First-principles data

We ran r2SCAN+rVV10 on amorphous HfO₂-TiO₂-Ta₂O₅ (molar ratio 69.8:26:4.2) (remark: a learned potential made the glass) and found that its mass density (ρ) is 8.05 g/cm^3. When amorphous Si66La34 oxide is calculated with a learned potential, the mass density (ρ) is 3.724 g/cm^3, the number density of atoms is 66.768 atoms/nm³ and the mean coordination number (CN) of cations is 5.030. We ran a learned potential on amorphous MgO/SrO-doped SiO₂ (6 mol% MgO and 6 mol% SrO) and found that its mass density (ρ) is 2.369 g/cm^3, its number density of atoms is 66.803 atoms/nm³ and its mean coordination number (CN) of cations is 4.178. We ran r2SCAN+rVV10 on amorphous Te₆₈Si₂₁In₁₁ (remark: a learned potential made the glass) and found that its mass density (ρ) is 4.869 g/cm^3, its E is 19.550 GPa, its average coordination number is 2.763, its average bond length d_avg is 2.652 angstrom and its formation energy is -0.067 eV per atom. When amorphous Si94Sr6 oxynitride with 67% N is calculated with r2SCAN+rVV10 (remark: a learned potential made the glass), the mass density (ρ) is 2.92 g/cm^3. We ran r2SCAN+rVV10 on amorphous Ge₄₀Te₆₀ (remark: a learned potential made the glass) and found that its mass density (ρ) is 5.505 g/cm^3, its E is 25.065 GPa, its average coordination number is 2.837, its average bond length d_avg is 2.710 angstrom and its formation energy is 0.059 eV per atom. When amorphous In₂O₃-Ga₂O₃-ZnO-SnO₂ (molar ratio 41.1:14:23.3:21.7) is calculated with r2SCAN+rVV10 (remark: a learned potential made the glass), the mass density (ρ) is 6.49 g/cm^3. We ran a learned potential on amorphous Si52Mg48 oxide and found that its mass density (ρ) is 2.589 g/cm^3, its number density of atoms is 77.675 atoms/nm³ and its mean coordination number (CN) of cations is 4.358.